{"compound": "La3YO8", "space_group": "Cm", "method": "MACE-MPA-0 (machine-learned potential)", "isotropic aggregate VS [km s⁻¹]": 2.808, "Debye temperature from elastic wave velocities [K]": 378.5}
{"compound": "tetragonal Cs2ZnSnTe4", "space_group": "I-42m", "method": "PBEsol", "remark": "doubtful", "static dielectric constant ε0": 11}